When monoclinic (P21/c) HfO2 with Ca on 3.12% of the cation sites and compensating vacancies on 1.56% of the O sites (clamped to the polar phase's (111) plane at +3% biaxial strain, in its own lowest orientation, one quasi-random Hf31CaO63 cell) is calculated with DFT (LDA) (remark: not checked against measurements), the shortest edge of the pseudocubic cell is 4.919 Å, the middle edge of the pseudocubic cell is 5.082 Å and the longest edge of the pseudocubic cell is 5.288 Å.
We ran r²SCAN+rVV10 on tetragonal (P42/nmc) HfO2 with In on 6.25% of the cation sites and compensating vacancies on 1.56% of the O sites (clamped to the polar phase's (111) plane at 0% biaxial strain, in its own lowest orientation, one quasi-random Hf30In2O63 cell) (remark: not checked against measurements; the tetragonal cell is distorted, and is tetragonal only on average) and found that its shortest edge of the pseudocubic cell is 5.052 Å, its middle edge of the pseudocubic cell is 5.072 Å and its longest edge of the pseudocubic cell is 5.184 Å.
We ran DFT-PBEsol on antipolar orthorhombic (Pbca) ZrO2 doped with 9.38 cat.% Ce (zero stress, one Zr29Ce3O64 special quasirandom structure (SQS)) and found that its shortest edge of the pseudocubic cell is 5.066 Å, its middle edge of the pseudocubic cell is 5.113 Å and its longest edge of the pseudocubic cell is 5.270 Å.
When antipolar Pbca-Hf0.5Zr0.5O2 with 12.5% of the host cations replaced by aluminum and 12.5% by niobium (zero stress, one Hf12Zr12Al4Nb4O64 special quasirandom structure (SQS)) is calculated with r²SCAN+rVV10 (remark: not checked against measurements), the shortest edge of the pseudocubic cell is 4.946 Å, the middle edge of the pseudocubic cell is 5.021 Å and the longest edge of the pseudocubic cell is 5.175 Å.
We ran r²SCAN+rVV10 on antipolar HfO2, orthorhombic, SG 61 (Pbca) (+3% biaxial strain relative to the polar phase's (001) plane, lowest-energy orientation for this phase) (remark: not checked against measurements) and found that its shortest edge of the pseudocubic cell is 4.874 Å, its middle edge of the pseudocubic cell is 5.169 Å and its longest edge of the pseudocubic cell is 5.388 Å.
We ran DFT-r2SCAN on the tetragonal P42/nmc phase of HfO2 with 3.12% of the O sublattice left vacant without charge compensation (coherent with the polar phase's (001) plane at -2% biaxial strain, in its own energetically preferred orientation, Hf32O62 simulation cell) (remark: not checked against measurements; the tetragonal cell is distorted, and is tetragonal only on average) and found that its shortest edge of the pseudocubic cell is 4.927 Å, its middle edge of the pseudocubic cell is 5.140 Å and its longest edge of the pseudocubic cell is 5.242 Å.
We ran DFT-r2SCAN on tetragonal (P42/nmc) ZrO2 with Y on 6.25% of the cation sites, Gd on 6.25% of the cation sites and compensating vacancies on 3.12% of the O sites (stress-free, one quasi-random Zr28Y2Gd2O62 cell) (remark: not checked against measurements) and found that its shortest edge of the pseudocubic cell is 5.146 Å, its middle edge of the pseudocubic cell is 5.150 Å and its longest edge of the pseudocubic cell is 5.180 Å.
When Sn-doped orthorhombic Pbcn Hf0.5Zr0.5O2 with 18.8% of cation sites doped (zero stress, one Hf13Zr13Sn6O64 special quasirandom structure (SQS)) is calculated with DFT (LDA) (remark: not checked against measurements), the shortest edge of the pseudocubic cell is 4.916 Å, the middle edge of the pseudocubic cell is 5.139 Å and the longest edge of the pseudocubic cell is 5.598 Å.
We ran DFT-r2SCAN on HfO2 in the tetragonal P42/nmc structure with Be replacing 3.12% of the cations, charge-balanced by vacancies on 1.56% of the O sites (zero stress, one Hf31BeO63 special quasirandom structure (SQS)) (remark: not checked against measurements; the tetragonal cell is distorted, and is tetragonal only on average) and found that its shortest edge of the pseudocubic cell is 5.062 Å, its middle edge of the pseudocubic cell is 5.069 Å and its longest edge of the pseudocubic cell is 5.191 Å.
When polar orthorhombic (Pca21) Hf0.5Zr0.5O2 with Gd on 6.25% of the cation sites and compensating vacancies on 1.56% of the O sites (clamped to the polar phase's (001) plane at -1% biaxial strain, in its own lowest orientation, one quasi-random Hf15Zr15Gd2O63 cell) is calculated with r²SCAN+rVV10 (remark: not checked against measurements), the shortest edge of the pseudocubic cell is 5.007 Å, the middle edge of the pseudocubic cell is 5.129 Å and the longest edge of the pseudocubic cell is 5.216 Å.
We ran DFT-PBEsol on o-Hf0.5Zr0.5O2 (Pca2₁, polar) (film constrained in plane to the (001) net of the polar phase, biaxially strained by -1%, own lowest-energy orientation, alloy modeled by one Hf16Zr16O64 SQS) (remark: not checked against measurements) and found that its shortest edge of the pseudocubic cell is 4.984 Å, its middle edge of the pseudocubic cell is 5.090 Å and its longest edge of the pseudocubic cell is 5.190 Å.
We ran r²SCAN+rVV10 on Hf0.5Zr0.5O2 in the tetragonal P42/nmc structure with Ho replacing 6.25% of the cations, charge-balanced by vacancies on 1.56% of the O sites (zero stress, one Hf15Zr15Ho2O63 special quasirandom structure (SQS)) (remark: not checked against measurements) and found that its shortest edge of the pseudocubic cell is 5.080 Å, its middle edge of the pseudocubic cell is 5.089 Å and its longest edge of the pseudocubic cell is 5.166 Å.
We ran DFT (LDA) on the tetragonal polymorph of HfO2 (P42/nmc) with 6.25% of its cation sites taken by Mg and 12.5% by Ta (zero stress, one Hf26Ta4Mg2O64 special quasirandom structure (SQS)) (remark: not checked against measurements; the tetragonal cell is distorted, and is tetragonal only on average) and found that its shortest edge of the pseudocubic cell is 4.987 Å, its middle edge of the pseudocubic cell is 5.005 Å and its longest edge of the pseudocubic cell is 5.102 Å.
When tetragonal (P42/nmc) ZrO2 with Ge on 6.25% of the cation sites, with the dopants filling adjacent cation planes in turn, normal to the polar phase's b axis (stress-free, Zr30Ge2O64 cell) is calculated with DFT-HSE06 (remark: not checked against measurements), the shortest edge of the pseudocubic cell is 5.065 Å, the middle edge of the pseudocubic cell is 5.067 Å and the longest edge of the pseudocubic cell is 5.176 Å.
When the antipolar Pbca phase of Hf0.5Zr0.5O2 with 12.5% of the cations replaced by Gd, another 6.25% by Ti and 3.12% of the O atoms removed for charge compensation (zero stress, one Hf13Zr13Gd4Ti2O62 special quasirandom structure (SQS)) is calculated with DFT-PBEsol (remark: not checked against measurements), the shortest edge of the pseudocubic cell is 5.054 Å, the middle edge of the pseudocubic cell is 5.114 Å and the longest edge of the pseudocubic cell is 5.245 Å.
We ran DFT-r2SCAN on antipolar orthorhombic (Pbca) Hf0.5Zr0.5O2 doped with 6.25 cat.% Ti (film constrained in plane to the (001) net of the polar phase, biaxially strained by -1%, own lowest-energy orientation, alloy modeled by one Hf15Zr15Ti2O64 SQS) (remark: not checked against measurements) and found that its shortest edge of the pseudocubic cell is 4.980 Å, its middle edge of the pseudocubic cell is 5.081 Å and its longest edge of the pseudocubic cell is 5.212 Å.
When La,F-codoped monoclinic HfO2 (P21/c) with La on 3.12% of cation sites and F on 1.56% of anion sites (zero stress, one Hf31LaO63F special quasirandom structure (SQS)) is calculated with r²SCAN+rVV10 (remark: not checked against measurements), the shortest edge of the pseudocubic cell is 5.115 Å, the middle edge of the pseudocubic cell is 5.201 Å and the longest edge of the pseudocubic cell is 5.274 Å.
When Ce-substituted Pca2₁ HfO2, 6.25% of cation sites (film constrained in plane to the (001) net of the polar phase, biaxially strained by -3%, own lowest-energy orientation, alloy modeled by one Hf30Ce2O64 SQS) is calculated with DFT-PBEsol (remark: not checked against measurements), the shortest edge of the pseudocubic cell is 4.894 Å, the middle edge of the pseudocubic cell is 5.090 Å and the longest edge of the pseudocubic cell is 5.307 Å.
When o-ZrO2 (Pca2₁, polar) (+3% biaxial strain relative to the polar phase's (001) plane, lowest-energy orientation for this phase) is calculated with DFT-r2SCAN (remark: not checked against measurements), the shortest edge of the pseudocubic cell is 4.987 Å, the middle edge of the pseudocubic cell is 5.224 Å and the longest edge of the pseudocubic cell is 5.445 Å.
When cation–anion co-doped tetragonal HfO2 (P42/nmc) with Ta on 3.12% of cation sites and N on 1.56% of anion sites (zero stress, one Hf31TaO63N special quasirandom structure (SQS)) is calculated with r²SCAN+rVV10 (remark: not checked against measurements; the tetragonal cell is distorted, and is tetragonal only on average), the shortest edge of the pseudocubic cell is 5.051 Å, the middle edge of the pseudocubic cell is 5.079 Å and the longest edge of the pseudocubic cell is 5.184 Å.
We ran DFT-r2SCAN on monoclinic HfO2, space group P21/c, doped with terbium (12.5% of cation sites) and containing 3.12% compensating oxygen vacancies (zero stress, one Hf28Tb4O62 special quasirandom structure (SQS)) (remark: not checked against measurements) and found that its shortest edge of the pseudocubic cell is 5.165 Å, its middle edge of the pseudocubic cell is 5.211 Å and its longest edge of the pseudocubic cell is 5.327 Å.
We ran DFT-HSE06 on La-doped tetragonal ZrO2 (P42/nmc, 6.25% cation substitution, 1.56% of O sites vacant for charge compensation) with dopants sequentially filling adjacent cation planes perpendicular to the b axis of the polar phase (variable-cell relaxation to zero stress, Zr30La2O63 supercell) (remark: not checked against measurements; the tetragonal cell is distorted, and is tetragonal only on average) and found that its shortest edge of the pseudocubic cell is 5.119 Å, its middle edge of the pseudocubic cell is 5.126 Å and its longest edge of the pseudocubic cell is 5.207 Å.
We ran r²SCAN+rVV10 on monoclinic ZrO2, space group P21/c, doped with barium (6.25% of cation sites) and containing 3.12% compensating oxygen vacancies (film constrained in plane to the (111) net of the polar phase, biaxially strained by 0%, own lowest-energy orientation, alloy modeled by one Zr30Ba2O62 SQS) (remark: not checked against measurements; the monoclinic phase is strongly distorted) and found that its shortest edge of the pseudocubic cell is 4.956 Å, its middle edge of the pseudocubic cell is 5.133 Å and its longest edge of the pseudocubic cell is 5.318 Å.
When 12.5 cat.% Al + 6.25 cat.% Ce co-doped tetragonal HfO2 (P42/nmc) with compensating O vacancies on 3.12% of O sites (zero stress, one Hf26Al4Ce2O62 special quasirandom structure (SQS)) is calculated with r²SCAN+rVV10 (remark: not checked against measurements; the tetragonal cell is distorted, and is tetragonal only on average), the shortest edge of the pseudocubic cell is 5.048 Å, the middle edge of the pseudocubic cell is 5.065 Å and the longest edge of the pseudocubic cell is 5.190 Å.
We ran r²SCAN+rVV10 on monoclinic (P21/c) HfO2 with C on 12.5% of the cation sites (stress-free, one quasi-random Hf28C4O64 cell) (remark: not checked against measurements) and found that its shortest edge of the pseudocubic cell is 5.103 Å, its middle edge of the pseudocubic cell is 5.121 Å and its longest edge of the pseudocubic cell is 5.334 Å.
We ran DFT-r2SCAN on antipolar orthorhombic (Pbca) HfO2 with Ti on 6.25% of the cation sites (clamped to the polar phase's (001) plane at -2% biaxial strain, in its own lowest orientation, one quasi-random Hf30Ti2O64 cell) (remark: not checked against measurements) and found that its shortest edge of the pseudocubic cell is 4.911 Å, its middle edge of the pseudocubic cell is 5.137 Å and its longest edge of the pseudocubic cell is 5.217 Å.
When 12.5 cat.% Al + 6.25 cat.% Ce co-doped tetragonal Hf0.5Zr0.5O2 (P42/nmc) with compensating O vacancies on 3.12% of O sites (zero stress, one Hf13Zr13Al4Ce2O62 special quasirandom structure (SQS)) is calculated with DFT (LDA) (remark: not checked against measurements; the tetragonal cell is distorted, and is tetragonal only on average), the shortest edge of the pseudocubic cell is 5.021 Å, the middle edge of the pseudocubic cell is 5.028 Å and the longest edge of the pseudocubic cell is 5.129 Å.
When antipolar orthorhombic (Pbca) Hf0.5Zr0.5O2 with Y on 6.25% of the cation sites, Ge on 3.12% of the cation sites and compensating vacancies on 1.56% of the O sites (stress-free, one quasi-random Zr15Hf14Y2GeO63 cell) is calculated with DFT (LDA) (remark: not checked against measurements), the shortest edge of the pseudocubic cell is 4.990 Å, the middle edge of the pseudocubic cell is 5.017 Å and the longest edge of the pseudocubic cell is 5.198 Å.
We ran DFT-PBEsol on the tetragonal P42/nmc phase of ZrO2 with 1.56% of the O sublattice left vacant without charge compensation (coherent with the polar phase's (001) plane at -2% biaxial strain, in its own energetically preferred orientation, Zr32O63 simulation cell) (remark: not checked against measurements) and found that its shortest edge of the pseudocubic cell is 4.950 Å, its middle edge of the pseudocubic cell is 5.104 Å and its longest edge of the pseudocubic cell is 5.150 Å.
We ran DFT-PBEsol on Ti-doped m-ZrO2 (P21/c), 6.25 cat% Ti (film constrained in plane to the (111) net of the polar phase, biaxially strained by 0%, own lowest-energy orientation, alloy modeled by one Zr30Ti2O64 SQS) (remark: not checked against measurements; the monoclinic phase is strongly distorted) and found that its shortest edge of the pseudocubic cell is 5.067 Å, its middle edge of the pseudocubic cell is 5.167 Å and its longest edge of the pseudocubic cell is 5.390 Å.
We ran DFT-r2SCAN on P42/nmc Hf0.5Zr0.5O2 containing 6.25 cation% Y, compensating O vacancies on 1.56% and further uncompensated O vacancies on 1.56% of the O sites (zero stress, one Hf15Zr15Y2O62 special quasirandom structure (SQS)) (remark: not checked against measurements; the tetragonal cell is distorted, and is tetragonal only on average) and found that its shortest edge of the pseudocubic cell is 5.112 Å, its middle edge of the pseudocubic cell is 5.113 Å and its longest edge of the pseudocubic cell is 5.180 Å.
When antipolar Pbca-ZrO2 with 12.5% of the host cations replaced by gadolinium and 12.5% by niobium (zero stress, one Zr24Gd4Nb4O64 special quasirandom structure (SQS)) is calculated with DFT (LDA) (remark: not checked against measurements), the shortest edge of the pseudocubic cell is 5.009 Å, the middle edge of the pseudocubic cell is 5.056 Å and the longest edge of the pseudocubic cell is 5.223 Å.